Task: estimate the PBEsol result for anatase-type TiO$_2$ containing 1 oxygen vacancy and 2 Ti-site Sc for every 16 formula units (most favorable arrangement found, cell and ions relaxed, space group Pm, axes referred to ideal anatase, a ≤ b) (remark: not checked against measurements).
Answer: lattice parameter a 3.780 Å, unit cell parameter b 3.793 Å, cell length c 9.725 Å, V$_f$.u. 34.86 Å³ and maximum deviation from 90° of the angles between lattice vectors 0.2 °

Q: What does CCSD(T)//ωB97X-D3(BJ) give for gas-phase dissociative attachment (e + GeCl$_2$(NH$_2$) → NH$_2$⁻ + GeCl$_2$) (remark: not checked against measurements)?
A: The minimum energy thermochemically required for the reaction at 0 K is 0.90 eV.

Task: estimate the r²SCAN-D4/SMD//B3LYP-D4 with no outer waters result for the aqueous conversion of [Cu(HO2)3(H2O)]⁻ (square planar, doublet, ligand bound by 3 O, protonated at O ×3) to [Cu(HO2)2(H2O2)(OH)(H2O)]⁻ (square pyramidal, doublet, ligand bound by 2 O and 1 OH, protonated at O ×3 and coordinated O) (balanced by liquid water; ligand, in any protonation state: peroxide) (remark: not checked against measurements).
Answer: ΔG°(25 °C) 22.4 kJ mol⁻¹

Q: What does r²SCAN on HSE06 geometries give for Ir on Si's site in diamond cubic Si in Fd-3m (charge 0, spin 1/2, about C3v symmetry)?
A: The total iridium spin population is 0.22 electrons and the total silicon spin population is 0.78 electrons.